[HSE06 hybrid DFT] CaYS2 (P63/mmc), Sr substituting for Ca, 1 in 8: ΔE_sub = 0.03 eV
[r2SCAN meta-GGA] La8P3Se5 (R-3m), neutral Se vacancy (site 1 of 3), 32-atom cell, from the pure elements: E_form = 5.15 eV
[r2SCAN meta-GGA] Ti4W4C5 (R3m), V substituting for Ti (3-fold site), 1 in 8: DOS near E_F (about ±0.4 eV) = 0.455 states/eV per atom
[r2SCAN+rVV10] B4PN3 (Imm2): average electron effective mass = 0.44 m_e
[HSE06+D3] ZrW2O8 (P-3m1): calculated band gap = 5.05 eV; vs lab value: ZrW2O8 (P213): band gap 4.0 eV (powder)
[WC] InGa4Te7 (Pmn21), Cd substituting for Ga (site 2 of 2), 1 in 8: calculated largest E_g near the Fermi energy = 0.431 eV, calculated E_gap (HOMO-LUMO) = 0.000 eV
[HSE06 hybrid DFT] ZrNi3Zn2 (P-3m1), In substituting for Zn (next to 8 Ni), 25% In: DOS near E_F (about ±0.4 eV) = 0.444 states/eV per atom
[r2SCAN meta-GGA] fergusonite LuNbO4 (C2/c), (110) surface, 14.0 Å film: E_surf = 1.25 J/m^2
[DFT (PBEsol)] SrSO3 (P21/m), (010) surface plane, t_film = 7.9 Å: VBM depth below vacuum = 5.76 eV
[HSE06 hybrid DFT] SrNb2V2O11 (Cm): unit cell dimension a = 9.533 angstrom, unit-cell edge length b = 5.537 angstrom, lattice parameter c = 9.540 angstrom
[HSE06 hybrid DFT] RhCoCuAl3 (Amm2), (010) surface plane, t_film = 10.4 Å (remark: doubtful: it includes the strain energy of another functional's geometry): E_surf = 1.59 J/m^2
[vdW-DF] Sr3MnN3 (P63/m), (0001) surface plane, t_film = 13.0 Å: net spin moment = 0.17 μB/atom
[r2SCAN meta-GGA] TlMnSbI6 (P312), neutral Li interstitial, 27-atom cell, from the pure elements: E_form = -0.74 eV
[PET-OMat-S (machine-learned potential)] EuHg3 (P63/mmc), (0001) surface, 10.1 Å film (remark: not the ground state): E_surf = 0.40 J/m^2
[MS-B86bl] ScHf2NiCu2Al3 (Amm2): DOS near E_F (about ±0.4 eV) = 0.589 states/eV per atom
[r2SCAN+rVV10] Pd2GeSi (P4mm), (110) surface plane, t_film = 19.3 Å: DOS near E_F (about ±0.2 eV) = 0.230 states/eV per atom